DFT results

According to rev-vdW-DF2, Pb_As (8-fold site) in As3 Hf2 Si1 (P-4m2) (1-in-12 replacement) has an average DOS within approximately ±0.4 eV of the Fermi level of 0.309 states/eV per atom.
At the PBE level, Va_Si^× in ordered Sn0.25Si0.25Ge0.5 (R3m) (simulation box of 28 atoms) shows an average DOS within approximately ±0.4 eV of the Fermi level of 0.214 states/eV per atom.
According to PBEsol, Va_Nb^× (site 2 of 3) in ordered Ta0.25Nb0.75N (Cm) (simulation box of 24 atoms) has an average DOS within approximately ±0.4 eV of the Fermi level of 0.230 states/eV per atom.
At the PBE level, TiIrO4 (Cmmm) shows an average DOS within approximately ±0.4 eV of the Fermi level of 0.359 states/eV per atom.
At the r2SCAN level, the rubidium mercury arsenide RbHg4As3 (P4/mmm) shows an average DOS within approximately ±0.4 eV of the Fermi level of 0.342 states/eV per atom.
At the PBEsol level, C1 N1 Nb1 Ta1 (Pm) shows an average DOS within approximately ±0.4 eV of the Fermi level of 0.505 states/eV per atom.
According to rSCAN, Co3 Ge1 Hf1 Si3 Ti1 (Pm) has an average DOS within approximately ±0.4 eV of the Fermi level of 0.618 states/eV per atom.
At the revPBE level, Ta substituting for Hf in HfZr (P-6m2) (12.5% Ta) shows an average DOS within approximately ±0.4 eV of the Fermi level of 1.073 states/eV per atom.